DFT results

Compound	Symmetry	System	Theory	Remark	Substitution energy E_sub [eV]
Hf4C2AsTe	P-6m2	Zr substituting for Hf (site 1 of 2), 1 in 16	GGA-PBEsol	-	-0.18
In3Se2S	C2/m	P on the S site, 1 out of 6	PET-OMat-S (machine-learned potential)	doubtful: it includes the strain energy of another functional's geometry	1.60
SrSb2	P21/m	La on the Sr site, 1 out of 8	MACE-MPA-0 (machine-learned potential)	-	-0.46
TaAs	I41md	W on the Ta site, 1 out of 18	HSE06	doubtful: it includes the strain energy of another functional's geometry	1.66